formula	space group	functional	result
La2VPt3Si4	P-4m2	r2SCAN	resistivity times mean free path along worst axis 265 ×10⁻¹⁶ Ω m²
MnFeRhGa	P-4m2	r2SCAN	resistivity times mean free path along worst axis 31.7 ×10⁻¹⁶ Ω m²; spin polarisation of current 30 %
BaMg2Ag4Zn	R-3m	r2SCAN	resistivity times mean free path along worst axis 24.3 ×10⁻¹⁶ Ω m²
SrPd2ZnAl	I-4m2	r2SCAN	resistivity times mean free path along worst axis 19.9 ×10⁻¹⁶ Ω m²